{"formula": "ordered Cd0.5Hg0.25Mg0.25Te", "sg": "Cm, monoclinic", "xc": "PET-OMat-S (machine-learned potential)", "remark": "without LO-TO splitting", "highest zone-center phonon [cm⁻¹]": 238}
{"formula": "NbMo3S2Se6", "sg": "P-6m2, hexagonal", "xc": "r2SCAN+D3(BJ)", "volume [Å³ per atom]": 20.2}
{"formula": "NbSe2Cl2", "case": "two-dimensional (2D) nanosheet, -1% uniaxial strain in its plane, at right angles to a shortest lattice vector", "xc": "r2SCAN meta-GGA", "electron affinity [eV]": 4.10}
{"formula": "ordered Ge0.5Sn0.5Ta2C2", "sg": "I-4, tetragonal", "xc": "PET-OMat-S (machine-learned potential)", "shear modulus (Hill average) [GPa]": 14.30, "Young's modulus (Hill average) [GPa]": 41.33, "elastic constant C11 [GPa]": 160.2, "elastic constant C12 [GPa]": 114.1, "elastic constant C13 [GPa]": 111.7, "elastic constant C33 [GPa]": 141.9}
{"formula": "D03-ordered triiron aluminide", "case": "-3.6% uniaxial strain along [111], other dimensions held", "xc": "HISS", "remark": "doubtful: the cells may be in different spin or electronic states, so their differences needn't come from the stated change", "density of states within about 0.2 eV of the Fermi level [states/eV per atom]": 0.327, "spin polarisation near the Fermi level [%]": -31.52, "largest spin moment on one atom [μB]": 2.993, "energy relative to the unstrained cell [meV/atom]": -52.16, "uniaxial stress, positive in tension [GPa]": -7.029, "measured": "unstrained Fe3Al (Fm-3m): ordered moment = 2.14 μB (for Fe, Fe I site)"}
{"formula": "niobium silicide (Nb10Si7)", "sg": "P-31m, trigonal", "xc": "PET-OMat-S (machine-learned potential)", "volume [Å³ per atom]": 16.2}
{"formula": "HfZrAg8", "sg": "C2/m", "xc": "HSE06 hybrid DFT", "formation energy [eV per atom]": 0.03}
{"formula": "C4Se6", "sg": "P2_1/c, monoclinic", "xc": "DFT-LDA", "remark": "doubtful", "electron effective mass [electron masses]": 1.18}
{"formula": "Mn-Fe-Pt-Pd compound MnFe11Pt2Pd2", "sg": "Amm2, orthorhombic", "case": "-1.6% biaxial strain in the (100) plane", "xc": "GGA-PBEsol", "lattice constant a [Å]": 3.890, "lattice constant b [Å]": 14.68, "lattice constant c [Å]": 6.917, "density [g/cm³]": 10.70, "mean distance to the nearest neighbour [Å]": 2.499, "shortest distance from Pd to its first shell of neighbours [Å]": 2.512}
{"formula": "cubic perovskite BaNbO3", "xc": "GGA-PBEsol", "density of states within about 0.2 eV of the Fermi level [states/eV per atom]": 0.241}
{"formula": "CoIr3", "sg": "Pm-3m", "xc": "r2SCAN meta-GGA", "bulk modulus [GPa]": 350}
{"formula": "vanadium chromium boride (VCrB8)", "sg": "Pmn2_1, orthorhombic", "case": "at 8 GPa", "xc": "GGA-PBEsol", "volume [Å³ per atom]": 7.2}